DFT-LDA predicts that B1 tin monocarbide has a density of states N(E) averaged over approximately E_F ± 0.2 eV of 0.442 states/eV per atom and a Fermi velocity averaged over the Fermi surface of 6.972 10⁵ m/s. DFT (PBE) gives orthorhombic AuIn intermetallic in No. 65 (at 4.5 GPa) a density of states N(E) averaged over approximately E_F ± 0.2 eV of 0.262 states/eV per atom and a Fermi velocity averaged over the Fermi surface of 13.24 10⁵ m/s. SCAN predicts that IrPt3Si4 in Pm (+1.2% biaxial strain in the (010) plane) has a density of states N(E) averaged over approximately E_F ± 0.2 eV of 0.227 states/eV per atom. DFT (PBE) predicts that a two-dimensional crystal of WMoTe4 (tungsten molybdenum telluride) (+1% biaxial strain in its plane) (remark: doubtful) has a density of states N(E) averaged over approximately E_F ± 0.2 eV of 0.159 states/eV per atom. LDA (VWN) gives trigonal CoCu2 intermetallic in No. 164 a density of states N(E) averaged over approximately E_F ± 0.2 eV of 0.856 states/eV per atom, a Fermi velocity averaged over the Fermi surface of 3.625 10⁵ m/s, a spin polarisation in the vicinity of the Fermi level of -57.71 % and a maximum local spin moment of 1.516 μ_B. rVV10 predicts that rhombohedral GePb2C2 in No. 160 (at 6 GPa) has a density of states N(E) averaged over approximately E_F ± 0.2 eV of 0.310 states/eV per atom. WC gives rhombohedral VNbSiN in No. 160 a density of states N(E) averaged over approximately E_F ± 0.2 eV of 0.945 states/eV per atom and a Fermi velocity averaged over the Fermi surface of 2.982 10⁵ m/s. MS2 gives rhombohedral MgAl intermetallic in No. 166 (+1% uniaxial strain along [1-100]) a density of states N(E) averaged over approximately E_F ± 0.2 eV of 0.414 states/eV per atom and a Fermi velocity averaged over the Fermi surface of 11.49 10⁵ m/s. PBE+SOC predicts that orthorhombic TaW3Si3Ge in No. 25 has a density of states N(E) averaged over approximately E_F ± 0.2 eV of 0.498 states/eV per atom. RPBE gives tetragonal Ti2MnIr intermetallic in No. 123 (on the lattice of Ti2MnCo) a density of states N(E) averaged over approximately E_F ± 0.2 eV of 0.204 states/eV per atom and a Fermi velocity averaged over the Fermi surface of 3.837 10⁵ m/s. r2SCAN meta-GGA predicts that orthorhombic CoCuGe2 (cobalt copper germanide) in No. 31 (-1% biaxial strain in the (100) plane) has a density of states N(E) averaged over approximately E_F ± 0.2 eV of 0.361 states/eV per atom. DFT (PBE) gives orthorhombic GeSi4C4Sn in No. 44 (+2% biaxial strain in the (001) plane) a density of states N(E) averaged over approximately E_F ± 0.2 eV of 0.108 states/eV per atom and an average in-plane stress (σ_xx + σ_yy)/2 (tensile > 0) of 5.358 GPa. optB88-vdW predicts that tetragonal Fe3Co2Ni intermetallic in No. 123 has a density of states N(E) averaged over approximately E_F ± 0.2 eV of 1.083 states/eV per atom, a spin polarisation in the vicinity of the Fermi level of -76.01 % and a maximum local spin moment of 2.672 μ_B. DFT-LDA gives orthorhombic Ba2FeVO6 (barium iron vanadium oxide) in No. 25 a density of states N(E) averaged over approximately E_F ± 0.2 eV of 0.274 states/eV per atom, a spin polarisation in the vicinity of the Fermi level of -39.84 % and a maximum local spin moment of 3.190 μ_B. DFT (PBE) gives orthorhombic PdZnAl6 intermetallic in No. 47 a density of states N(E) averaged over approximately E_F ± 0.2 eV of 0.343 states/eV per atom. SCAN gives fluorite-type platinum dialuminide a density of states N(E) averaged over approximately E_F ± 0.2 eV of 0.372 states/eV per atom and a Fermi velocity averaged over the Fermi surface of 10.36 10⁵ m/s. PBE+D3(BJ) gives cubic Hg2Bi intermetallic in No. 227 a density of states N(E) averaged over approximately E_F ± 0.2 eV of 0.515 states/eV per atom. r2SCAN meta-GGA gives a two-dimensional crystal of TaSn3Se8 (tantalum tin selenide) (+1% biaxial strain in its plane) (remark: doubtful) a density of states N(E) averaged over approximately E_F ± 0.2 eV of 0.241 states/eV per atom. DFT (PBE) gives a two-dimensional crystal of zirconium(IV) telluride a density of states N(E) averaged over approximately E_F ± 0.2 eV of 0.302 states/eV per atom. DFT (PBEsol) predicts that A15 trimolybdenum silicide (-2% biaxial strain in the (110) plane) (remark: doubtful) has a density of states N(E) averaged over approximately E_F ± 0.2 eV of 0.398 states/eV per atom. DFT (PBEsol) gives beta1-Cu3Al a density of states N(E) averaged over approximately E_F ± 0.2 eV of 0.268 states/eV per atom and a Fermi velocity averaged over the Fermi surface of 11.89 10⁵ m/s. DFT (PBEsol) gives NiCuAl2 in P2/m (-1% biaxial strain in the (001) plane) a density of states N(E) averaged over approximately E_F ± 0.2 eV of 0.353 states/eV per atom, a Fermi velocity averaged over the Fermi surface of 6.817 10⁵ m/s, a strain energy per atom of 2.542 meV per atom and an average in-plane stress (σ_xx + σ_yy)/2 (tensile > 0) of -3.191 GPa. r2SCAN meta-GGA predicts that trigonal Hf2ZrCN2 in No. 164 (+3% uniaxial strain along [0001]) has a density of states N(E) averaged over approximately E_F ± 0.2 eV of 0.260 states/eV per atom, a strain energy per atom of 13.32 meV per atom and a uniaxial stress (tension positive) of 11.81 GPa. DFT-LDA gives orthorhombic HfTaW2Mo2 intermetallic in No. 44 a density of states N(E) averaged over approximately E_F ± 0.2 eV of 0.532 states/eV per atom. LAK predicts that trigonal Si3C2Ge in No. 156 (at 2 GPa) has a density of states N(E) averaged over approximately E_F ± 0.2 eV of 0.212 states/eV per atom. r²SCAN+SOC gives tetragonal ThBi2 intermetallic in No. 129 (at 4 GPa) a density of states N(E) averaged over approximately E_F ± 0.2 eV of 0.384 states/eV per atom. DFT-LDA gives tetragonal LaNi2Ge2 (lanthanum nickel germanide) in No. 139 a density of states N(E) averaged over approximately E_F ± 0.2 eV of 0.772 states/eV per atom. DFT (PBEsol) predicts that tetragonal technetium(IV) oxide in No. 141 has a density of states N(E) averaged over approximately E_F ± 0.2 eV of 0.783 states/eV per atom and an E − E(P21/c) of 320.2 meV per atom. DFT (PBE) gives L12 Pd3Fe (remark: doubtful) a density of states N(E) averaged over approximately E_F ± 0.2 eV of 0.897 states/eV per atom. DFT-LDA predicts that orthorhombic HfTaGa4 intermetallic in No. 47 has a density of states N(E) averaged over approximately E_F ± 0.2 eV of 0.425 states/eV per atom. r2SCAN meta-GGA predicts that monoclinic HfZr2TiSi4 (hafnium zirconium titanium silicide) in No. 6 (+3% biaxial strain in the (001) plane) has a density of states N(E) averaged over approximately E_F ± 0.2 eV of 0.260 states/eV per atom. WC predicts that TlGaSeTe in P4mm has a density of states N(E) averaged over approximately E_F ± 0.2 eV of 0.410 states/eV per atom and a Fermi velocity averaged over the Fermi surface of 6.446 10⁵ m/s.